First-principles data

We ran DFT-PBEsol on a Sr substitutional on Ba (SrBa) in Ba2LaCu3O6 (P4/mmm) (substitution level 1/4) and found that its substitution energy is -0.03 eV.
We ran PBE+D3(BJ) on ordered W0.5Mo0.5S2 (Cm) and found that its volume is 17.3 Å³ per atom.
When Fe4Co (100) (C2/m) (10.4 Å thick film) is calculated with DFT-PBEsol (remark: doubtful), the surface energy is 3.62 J/m².
We ran rev-vdW-DF2 on a freestanding sheet of Fe2PCl (P4mm) (2-layer) (remark: doubtful) and found that its work function is 3.77 eV.
When a sheet of InBr3 is calculated with PET-OMAD-S (machine-learned potential), the highest zone-centre vibration of the computed cell is 216.0 cm⁻¹.
We ran PET-OMat-S (machine-learned potential) on a Se substitutional on I (SeI) in Rb3CsCl3I (Pm-3m) (substitution level 1/4) and found that its substitution energy is 1.76 eV.
When the (110) surface of chalcopyrite CuInS2 (I-42d) (7.8 Å film) is calculated with SCAN (remark: doubtful: it includes the strain energy of another functional's geometry), the surface energy is 0.53 J/m².
When a sheet of Hf2Se3S (Cm) (2 layers) is calculated with PBE+D3(BJ), the electron affinity is 5.09 eV.
We ran SCAN on cadmium metavanadate (010) (C2/m) (7.2 Å thick film) (remark: doubtful: it includes the strain energy of another functional's geometry) and found that its surface energy is 0.63 J/m².
When B1 hafnium nitride is calculated with DFT (r2SCAN), the density of states within about 0.2 eV of the Fermi level is 0.300 states/eV per atom and the mean Fermi velocity is 11.07 10⁵ m/s.
We ran DFT (LDA) on D019 Ti3Sn (0001) (P63/mmc) (7.0 Å thick film) and found that its work function is 4.48 eV.
We ran DFT-PBE on the (0001) surface of 4H-Ge (P63/mmc) (13.3 Å film, hydrogen-capped) and found that its surface energy relative to the bulk and H2 molecules is 0.279 J/m².
We ran DFT (LDA) on a slab model of the (110) surface of potassium hexafluorosilicate (with a thickness of about 12 Å) and found that its electron affinity is 1.98 eV.
We ran DFT-PBEsol on ScGaZnO4 (11-20) (R3m) (4.9 Å thick film) and found that its ionization energy is 5.83 eV.
When lithium zinc phosphide (F-43m) is calculated with DFT-PBEsol, the hole mass (harmonic mean over directions) is 0.218 m_e, the shear modulus (Hill average) is 55.07 GPa, the Young's modulus (Hill average) is 131.1 GPa, the elastic constant C11 is 135.1 GPa, the elastic constant C12 is 38.22 GPa and the elastic constant C44 is 59.97 GPa.
When Sc2InAl3N6 (P31m) is calculated with DFT-PBEsol, the volume is 12.5 Å³ per atom.